DFT results

formula; functional; remark; VBO (Si0.90625Sn0.09375 − Si0.75Ge0.25) [eV]
Si0.90625Sn0.09375/Si0.75Ge0.25 interface (substrate: Si(001)); HSE06+SOC; the electron barrier from the first layer into the second missed its lab check; 0.071